Crystal; Symmetry; Theory; Surface energy γ [J/m^2]
(101)-oriented BaAg surface; Pnma, orthorhombic; r2SCAN+rVV10; 0.56